Calculated properties

formula	space group	system	functional	remark	E$_f$ − E$_f$,min for Zr sites, Ti-rich limit bounded by zero native defect formation energy [eV]	E$_f$ − E$_f$,min for Zr sites, Si-rich limit bounded by zero native defect formation energy [eV]	ΔE$_f$ relative to the most stable Zr site (midpoint chemical potentials) [eV]
TiSi2	Fddd	Zr on Ti's site, with a the shortest axis and c the longest	DFT (r2SCAN)	not checked against measurements	0.00	0.00	0.00